formula  system  functional  remark  result
gaseous TiCl3Br  name: bromotrichlorotitanium  ωB97X-D3(BJ)  -  zero-point vibrational energy 0.152 eV; lowest harmonic vibrational wavenumber 102 cm^-1; harmonic wavenumber of the highest-frequency mode 522 cm^-1
gaseous tetrachlorooxotungsten (WOCl4)  O atom (bonded to W), isolated molecule  RPBE ΔSCF on r²SCAN+rVV10 geometries  its lab check passed, but lacked some of these elements  O 1s binding energy (referenced to the vacuum level, calibrated to one measured line) 538.66 eV; ΔBE(O 1s) vs. gas-phase H2O (reference O bonded to 2 H) -1.24 eV
Ni_4 cluster on monolayer MoSe2  lowest form found, unreacted with the surface  rev-vdW-DF2  the same calculation in r2SCAN+rVV10 missed its lab check; rests on an intact structure that is metastable against reacting with the surface; the program warned about an electronic state  binding energy per atom relative to free atoms (positive = bound) 3.11 eV
Ru_6 cluster on the clean Ti-terminated TiN(111) surface  lowest form found, unreacted with the surface  r²SCAN+rVV10  this method missed its lab check; a much lower form may have been missed; a larger cell may hold a lower, longer shape; the slab's magnetism may be an artefact  formation energy per atom relative to the bulk metal 0.25 eV; binding energy per atom relative to free atoms (positive = bound) 6.42 eV; fragmentation energy into adsorbed clusters of 4 and 2 atoms 0.24 eV; fragmentation energy into adsorbed clusters of 3 and 3 atoms 0.17 eV
gaseous SiCl3(OtBu)  name: (tert-butoxy)trichlorosilane  ωB97X-D3(BJ)  -  Hirshfeld partial charge on silicon 0.40 e; minimum Hirshfeld charge on a single Cl atom -0.11 e; maximum Hirshfeld atomic charge q_max(Cl) -0.10 e; Hirshfeld charge on the tert-butoxide ligand -0.08 e
product complex of the gas-phase protolysis Ni(CH2CHCH2)Cp + HI → NiCpI + CH3CHCH2  singlet  PW6B95-D3(BJ)//ωB97X-D3(BJ)  not checked against measurements  enthalpy relative to the separated reactants at 298 K -122.4 kJ mol⁻¹
gas-phase reaction Al(CH3CH(CH3)O)Cl2 → Al(CH3CH(CH2)O)Cl + HCl  -  r²SCAN-D4//PBE0-D3(BJ)  not checked against measurements  reaction enthalpy at 298 K 247.6 kJ mol⁻¹
amorphous In-Ga-Zn oxide (In:Ga:Zn = 2:1:2)  Zn atom (neighbours O at 1.91, 1.95, 2.03 and 2.03 Å; H at 1.78 Å; nearest metal In at 2.91 Å; 1.78 Å from the defect) at an O vacancy holding two H (charge +1; as two H on metals; the missing O was bonded to 3 In and 1 Zn; nearest metals In at 2.0 Å, Zn at 2.1 Å, In at 2.3 Å, In at 2.5 Å and Zn at 3.6 Å)  r2SCAN  a learned potential made the glass; the structure isn't a minimum in HSE06; this form is never the stable one in HSE06  local s spin magnetization inside the PAW sphere -0.012 electrons; l = 1 projected spin population in the atom's PAW augmentation sphere -0.006 electrons; spin-up minus spin-down d occupation in the atom's PAW sphere 0.082 electrons
amorphous ternary oxide containing indium and zinc in a mole ratio of 2 to 1  In atom (bonded to 6 O; 3.06 Å from the defect) at interstitial H (charge -1; as H on metal; nearest metals In at 1.9 Å, In at 1.9 Å, In at 3.0 Å, In at 3.1 Å and In at 3.4 Å)  r2SCAN  not checked against measurements; a learned potential made the glass; the structure isn't a minimum in HSE06; usually not the lowest form at this charge; without the cell's charged background, about 0.2 eV higher per unit of positive charge; with the core hole its sign may differ  In 1s BE shift (initial state only) vs. mean In BE of the defect-free film 0.07 eV; initial-state chemical shift of the In 1s XPS binding energy from the same atom's defect-free value 0.02 eV
4H-carborundum  point defect Ca_C, 4H polytype, hexagonal (h) C site, charge -1, 1 unpaired electron, Ca relaxed off the site, no free-carrier scattering, 1e20 defects/cm³  r²SCAN + T-matrix and Boltzmann transport  this method missed its lab check on dopants that give free carriers; leaves out scattering by the defect's spin or reorientation; rough, as an atom is too loosely held to be harmonic; its structure depends on the supercell's size  ⟨τ_ph-def⁻¹⟩ at 2 THz (mass difference only) 0.075 ns⁻¹; ⟨τ_ph-def⁻¹⟩ at 3 THz (mass difference only) 0.42 ns⁻¹; ⟨τ_ph-def⁻¹⟩ at 4 THz (mass difference only) 1.5 ns⁻¹; ⟨τ_ph-def⁻¹⟩ at 6 THz (mass difference only) 13 ns⁻¹; ⟨τ_ph-def⁻¹⟩ at 8 THz (mass difference only) 70 ns⁻¹; ⟨τ_ph-def⁻¹⟩ at 12 THz (mass difference only) 29 ns⁻¹
atomic H adsorbed on Ru(0001) precovered with 1.3 dmpd per nm²  1.59 nm² cell, dmpd: 2,4-dimethylpentadienyl  RPBE//rev-vdW-DF2  the same calculation in rev-vdW-DF2 missed its lab check on clean surfaces  reaction energy of formation from gaseous H2 -0.41 eV
low-cristobalite SiO2(101) (NH2 coverage: 4.9 nm⁻²)  band of the antisymmetric deformation of CH3 bonded to C (mixed with the scissor of CH2 bonded to C and N; antisymmetric deformation of CH3 bonded to N; 7 modes per cell) at the reacting site after the step N-H* + Hf(NEtMe)4 → N-Hf(NEtMe)3* + HNEtMe, 1.6 nm² cell  r²SCAN+rVV10  such values missed their lab check in r2SCAN+rVV10; one of several forms of this termination; the product may have lower forms  harmonic vibrational frequency of the band's lowest mode 1460 cm^-1; ν̃_harm of the band's highest-wavenumber component 1496 cm^-1; harmonic vibrational frequency for an electric field normal to the surface 1474 cm^-1; harmonic wavenumber for an electric field parallel to the surface 1479 cm^-1